Computed values

## ScSb(100) on a Ba2ZrO4(001) substrate
r2SCAN+rVV10 results
smallest cross-interface atomic separation: 2.17 angstrom
interface dipole barrier: 3.87 eV

## amorphous Ti0.8B0.2O1.63N0.18 on monolayer WS2
dielectric-dependent PBE0 results
remark: a learned potential made the glass; this method failed its lab check
calculated insulator band gap: 4.223 eV

## Ia-3 Y2O3(110) on F-43m CdSe(110)
r2SCAN+rVV10 with HSE06 band edges results
valence band lineup (Y2O3 measured from CdSe): -1.21 eV
conduction band lineup (Y2O3 measured from CdSe): 3.07 eV

## Pt2Si(100)–Pt(111) interface
r2SCAN+rVV10 results
work of separation: 3.54 J m⁻²
work of adhesion W_ad (at most 2γ_metal): 3.54 J m⁻²
wetting angle θ: 47 degrees
interfacial separation: 2.10 angstrom